Calculated properties

Within PET-MAD-S 1.6 (machine-learned potential), hexagonal diamond Si (P63/mmc) is found to have a softest optical mode frequency at q = 0 (negative if unstable) of 118.9 1/cm.

WNbS2Se2 (P-6m2) was studied in GFN1-xTB (tight binding), where its softest optical mode frequency at q = 0 (negative if unstable) equals 15.37 1/cm.

hexagonal Pt<sub>6</sub>Ge<sub>2</sub>Si (P-6) was studied in PET-OMat-S (machine-learned potential), where its softest optical mode frequency at q = 0 (negative if unstable) equals -52.66 1/cm.

monoclinic YScGaN<sub>3</sub> (C2/m) was studied in PET-MAD-S 1.6 (machine-learned potential), where its softest optical mode frequency at q = 0 (negative if unstable) equals -168.1 1/cm.